Computed values

unsupported (011) nanosheet comprising 8 cationic layers of orthorhombic Pca21-ZrO₂, polar axis c, with 3 × (O replaced by 2 F) on each face per 38 Å² cell
functional: r²SCAN+rVV10
remark: not checked against measurements; includes the effect of the field from its faces' net charge
excess stress per face along the cell's 5.27 Å edge (positive if tensile): -1.05 N/m
excess stress per face perpendicular to the cell's 5.27 Å edge (positive if tensile): -1.51 N/m
magnitude of the shear excess stress per face along the cell's 5.27 Å edge: 0.03 N/m

amorphous In-Ga-Zn-O (In:Ga:Zn = 1:3:2), O atom (bonded to 1 In, 1 Ga and 2 Zn; 3.57 Å from the defect) at an O vacancy holding one H (charge -1; as H on metal; the missing O was bonded to 2 Ga and 1 Zn; nearest metals Ga at 1.6 Å, Zn at 1.7 Å, Ga at 1.9 Å, Ga at 2.9 Å and Zn at 3.4 Å)
functional: DFT-r2SCAN
remark: such values missed their lab check; a learned potential made the glass; it may ionize in a larger cell; metals trap two of the electrons, and in HSE06 such forms are almost never as stable as charge +1
quadrupole coupling C_Q of ¹⁷O: 2.97 MHz
field-gradient asymmetry η: 0.25

HCHO* → HCO* + H* on Ru(0001) precovered with 5.9 C₂H₅/nm², 1.02 nm² cell
functional: harmonic transition-state theory on r²SCAN+rVV10//rev-vdW-DF2
remark: the same calculation in rev-vdW-DF2 missed its lab check on clean surfaces' barriers; any barrier to entering the layer is left out
log10 of the reaction probability per collision from the gas (300 °C, if the layer doesn't block it): 0.0

aqueous conversion of [Pb(C4H5O6)(H2O)3]⁺ (seesaw, singlet, ligand bound by 1 carboxyl O, protonated at alcohol O ×2 and carboxyl O) to [Pb(C4H5O6)(H2O)5]⁺ (pentagonal pyramidal, singlet, ligand bound by 1 carboxyl O, protonated at alcohol O ×2 and carboxyl O), balanced by liquid water; ligand, in any protonation state: L-tartrate
functional: ωB97M-V/SMD//B3LYP-D4 with 12 explicit outer waters and a learned potential's vibrations
remark: not checked against measurements; unsure by about 10 kJ/mol
standard Gibbs energy change at 25 °C: 21.0 kJ/mol

otherwise clean Si0.75Ge0.25(001)-2×1, band of the bend of SiH bonded to three Si (2 modes per cell) at the reacting site before the step Cl* + H* → HCl(g) (at neighbouring atoms of two dimers in one row (Si-Cl and Si-H)), 2.4 nm² cell
functional: r²SCAN+rVV10
harmonic wavenumber of the band's lowest mode: 593 cm-1
harmonic wavenumber of the band's highest mode: 616 cm-1

Al(EtCp)Cl2 adsorbed on Al-terminated Ni2Al3(10-11)
functional: detailed balance with unit sticking on RPBE//rev-vdW-DF2
remark: the same calculation in rev-vdW-DF2 missed its lab check on binding energies
log10 of the desorption rate constant in s⁻¹ (200 °C): 4.1
log10 of the desorption rate constant in s⁻¹ (300 °C): 6.4
log10 of the desorption rate constant in s⁻¹ (400 °C): 7.9

bare (0001)-oriented cobalt surface, surface Co atom (bonded to 9 Co, and to N of the adsorbate; 0.1 Å above the adsorbate-free surface's top heavy atom) beside the adsorbed product of the step NH3 → NH2* + H* (NH3 dissociates at a bond to H), coverage 1.19 per nm²
functional: PBEsol ΔSCF on r²SCAN+rVV10 geometries
remark: the product may have lower forms; about the mean of a spin-split line
core-level Co 2p3/2 binding-energy shift (relative to the substrate's own line): -0.02 eV

amorphous In₃GaZn₂O₈ with an amorphous Al₂O₃ overlayer, Ga atom (bonded to 4 O at 1.89 to 2.01 Å and 1 F at 1.95 Å; bonded to the added F; 1.1 Å into the amorphous In3GaZn2O8 from the interface) at an O vacancy with added 2 F (charge 0; 0.7 Å into the amorphous In3GaZn2O8 from the interface) in a stack
functional: r²SCAN ΔSCF on HSE06 geometries
remark: atoms' shifts narrowly missed their lab check; one small model of the interface
core-level Ga 2p binding-energy shift (relative to the same atom without the defect): 0.33 eV

gas-phase dissociative attachment (e + Cr(CO)₄(PF₃) → CO + Cr(CO)₃(PF₃)⁻)
functional: B2GP-PLYP-D3(BJ)//ωB97X-D3(BJ)
remark: not checked against measurements
thermochemical threshold energy at 0 K: -0.19 eV

baddeleyite-type hafnium oxide, sulfur–fluorine complex (S_{O}–F_{O}), charge 0, spin 1/2, on the O site with 3 Hf at a mean 2.08 Å and the O site with 3 Hf at a mean 2.08 Å, about C1 symmetry, nucleus: S with 4 Hf at 2.40 to 3.03 Å, 1 F at 2.63 Å and 2 O at 2.73 to 2.75 Å, part of the defect, 2.4 Å from the atom with the most spin
functional: DFT-HSE06
remark: this charge is never the stable one; the isotropic part lacks core polarization
isotropic ³³S hyperfine coupling a: -4.09 MHz
axial ³³S hyperfine coupling b (A∥ = a + 2b): 0.42 MHz

Ge(100)-(2×1):H,OH with one of each on every dimer and all OH along the same edge of the row, C atom (in C2H5Zn; bonded to 2 H, C and Zn) of reacted ZnEt2 (split into C2H6OZn (with OH from the slab, on O) and C2H5 (on Ge)), coverage 0.78 per nm²
functional: r²SCAN+rVV10
remark: other products may be lower
shortest bond length C-H: 1.09 Å
longest bond length C-H: 1.10 Å
bond length C-C: 1.53 Å
bond length C-Zn: 1.93 Å
height above the adsorbate-free surface's top heavy atom: 2.1 Å

clean Ir(100) surface after uptake of 20.4 F atoms/nm², reaction HF(g) → F(surface) + 1/2 H2(g), 1.18 nm² cell
functional: RPBE//r²SCAN+rVV10
remark: r2SCAN+rVV10 missed its lab check; a rebuilt layer, which a real surface needn't reach
mean reaction energy (from zero up to this coverage): 0.77 eV

bare GaAs(110), etch step (*As)2(*AsH)GaCl → the surface without it + GaCl(g) (GaCl leaving; once the site has reacted with 1 HCl), 1.35 nm² cell
functional: RPBE//r²SCAN+rVV10
remark: not checked against measurements; it's only for a move to another site
reaction energy (to the adsorbed products, before desorption): 1.02 eV

amorphous Al2O3 on amorphous InGa3Zn2O8, Ga atom (bonded to 4 O at 1.92 to 2.09 Å and 1 Zn at 2.56 Å; 1.6 Å from the defect's centre; 5.4 Å into the amorphous InGa3Zn2O8 from the interface) at an O vacancy (charge 0; 6.5 Å into the amorphous InGa3Zn2O8 from the interface) in a stack
functional: r²SCAN ΔSCF on HSE06 geometries
remark: atoms' shifts narrowly missed their lab check; one small model of the interface
core-level Ga 2p binding-energy shift (relative to the same atom without the defect): -0.48 eV

uncoated TiN(100) substrate, ordered monolayer of the thiol C6HF5S (R-SH → RS* + ½ H2, R = pentafluorophenyl), 2.8 molecules per nm², 1 per cell
functional: r²SCAN+rVV10 on rev-vdW-DF2 geometries
remark: not checked against measurements
reaction energy per molecule (from the uncoated surface and the gas, negative if favourable): -1.99 eV
work function of the uncoated surface: 2.80 eV

amorphous InGaZnO4 with 6.9 OH per nm², reaction OH* + MeOH → OMe* + H2O (surface group's replacement), 1.16 nm² cell
functional: transition-state theory on rev-vdW-DF2//r²SCAN+rVV10
remark: not checked against measurements; one patch of a glass that a learned potential made; the barrier may be largely the molecule's release from another site; the products lie above the transition state
log10 of the rate constant of crossing the barrier in s⁻¹ (from the adsorbed state, 300 °C): 6.2
log10 of the rate constant of crossing the barrier in s⁻¹ (from the adsorbed state, 400 °C): 7.0

TaB2 (P6/mmm), interstitial C, most stable site, C taken from diamond
functional: RPBE on rescaled r²SCAN geometries
remark: not checked against measurements; the real crystal is probably full of vacancies, unlike this ideal one
solution energy (without zero-point energy): 5.30 eV

uncoated GaN(101̄0) substrate, ordered monolayer of the phosphonic acid C11H23O3P (R-PO(OH)2 → RPO3H* + H*, R = undec-10-enyl, H* on a surface anion), 4.06 molecules per nm², 2 per cell
functional: rev-vdW-DF2
remark: this kind of calculation missed its lab check; protons moved, so the layer isn't quite the equation's product
monolayer thickness (from the uncoated surface's top atom to the molecules', not counting H): 13.3 Å

Mn substituting for Si at the coincidence interface of B20 CoSi(001) with O-terminated α-quartz SiO2(0001), most stable site, one solute atom per 1.54 nm², matched at 8:7 surface cells, rotated by 0°, SiO2 strained by 2.9% and 1.8%
functional: DFT-r2SCAN
remark: an idealized interface, with no sites tried inside the SiO2; the partner has distorted; r2SCAN probably overstates its magnetism; the host has moments that may be an artifact; the interface was relaxed in a higher electronic state
shortest Mn-O distance from the solute: 2.05 Å
shortest Mn-Co distance from the solute: 2.31 Å
shortest Mn-Si distance from the solute: 2.61 Å
Bader charge of the Mn solute: 1.07 e
Hirshfeld magnetic moment of the Mn solute: 3.92 μB
Voronoi volume of the Mn solute: 15.1 Å³

SiBr₃(ads) → SiBr₂(ads) + Br(ads) on HfSi(210) (Si termination, b < c < a setting)
functional: harmonic transition-state theory on optB88-vdW//rev-vdW-DF2
remark: the same calculation in rev-vdW-DF2 missed its lab check on barriers
log10 of the forward rate constant in s⁻¹ (200 °C): 12.2
log10 of the forward rate constant in s⁻¹ (300 °C): 12.2
log10 of the forward rate constant in s⁻¹ (400 °C): 12.3
log10 of the backward rate constant in s⁻¹ (300 °C, per site at unit coverages): 8.1

bare Si(100)-p(2×2) surface with asymmetric dimers, one impact of a neutral 25 eV N atom, incident along the normal, on a line that passes 1.79 Å from Si at the top and 0.84 Å from Si 1.4 Å below the top, slab at 0 K, at the moment of the greatest force on the projectile
functional: DFT-r2SCAN
remark: not checked against measurements; one trajectory, not a mean
potential energy (relative to the slab at rest and the projectile far away): 6.65 eV

H-terminated diamond(001)-(2×1), neutral Si atom on C's site, 1.01 nm² cell
functional: ωB97M-V//r²SCAN+rVV10
remark: r2SCAN+rVV10 missed its lab check
segregation energy from the ninth atomic layer to the sixth atomic layer (negative if favourable): -0.03 eV

amorphous In-Ga mixed oxide with a molar In-to-Ga ratio of 1:1, H atom (of a hydroxyl; nearest O at 0.975 and 2.02 Å; its O has Ga at 2.10 Å (which has 5 O), In at 2.19 Å (6 O), In at 2.28 Å (6 O)) at interstitial H (charge +1; as a hydroxyl; nearest metals In at 2.5 Å, Ga at 2.7 Å, In at 2.7 Å, In at 2.8 Å and Ga at 2.9 Å)
functional: DFT-r2SCAN
remark: such values missed their lab check, which had only other elements; a learned potential made the glass
quadrupole coupling C_Q of ²H: 0.263 MHz
field-gradient asymmetry η: 0.01

amorphous Ga-Zn mixed oxide with a molar Ga-to-Zn ratio of 1:5, O atom (bonded to 4 Zn; 3.97 Å from the defect) at interstitial H (charge -1; as a hydroxyl; nearest metals Zn at 2.3 Å, Zn at 2.5 Å, Zn at 2.8 Å, Zn at 3.0 Å and Zn at 3.4 Å)
functional: DFT-r2SCAN
remark: not checked against measurements; a learned potential made the glass; metals trap two of the electrons, and in HSE06 such forms are almost never as stable as charge +1; includes a lasting rearrangement of the glass; without the cell's charged background, about 0.2 eV higher per unit of positive charge; with the core hole its sign may differ
initial-state O 1s binding-energy shift (relative to its element's mean in the defect-free film): 0.27 eV
initial-state O 1s binding-energy shift (relative to the same atom without the defect): 0.01 eV